crystal  symmetry  theory  remark  ΔE_mix vs. Pm-3m Pt3Al and Pm-3m Pd3Al [meV per atom]
Pd5PtAl2  I4/mmm  r²SCAN+rVV10  doubtful: it includes the strain energy of another functional's geometry  -4.510